Calculated properties

crystal; case; theory; remark; (φ_n^top − φ_n^bottom)/e at zero displacement field [V]
a shorted capacitor of polar (Pca21) HfO2 (001) between W(110) electrodes; 8 cation planes thick, bcc W strained to fit the film, abrupt single-domain model, polarization counted from cubic fluorite, with 1/2 O removed and 1/2 N added for each outermost cation at its top interface; RPBE on r2SCAN+rVV10 geometries; "not checked against measurements; such voltages were far off in lab checks, mostly with the wrong sign"; -0.40
Mo/o-ZrO2/Mo stack in short circuit ((001)-oriented Pca2_1 film, (110)-oriented metal); 8 cation planes thick, bcc Mo strained to fit the film, abrupt single-domain model, polarization counted from cubic fluorite, with 1/2 O added and 1/2 H added for each outermost cation at its top interface; TASK on r2SCAN+rVV10 geometries; "not checked against measurements; such voltages were far off in lab checks, mostly with the wrong sign"; -0.10
a shorted capacitor of polar (Pca21) Hf0.5Zr0.5O2 (111) between Rh(111) electrodes; 6 cation planes thick, ordered alloy, fcc Rh strained to fit the film, abrupt single-domain model, polarization counted from cubic fluorite, with 1/2 O removed for each outermost cation at its top interface; TASK on r2SCAN+rVV10 geometries; "not checked against measurements; such voltages were far off in lab checks, mostly with the wrong sign"; -0.26
shorted ferroelectric capacitor with P4mm PbZr0.5Ti0.5O3(001) meeting the terminal Co plane of CoAl(001) at both interfaces; 16 cation planes thick, ending in (Zr,Ti)O2 below and PbO above, ordered alloy, CsCl-type CoAl strained to fit the film, abrupt single-domain model; r2SCAN+rVV10; "not checked against measurements; sensitive to spin; a band edge is near the Fermi level in r2SCAN+rVV10, so carriers may spill into the film; such voltages were far off in lab checks, mostly with the wrong sign"; 0.18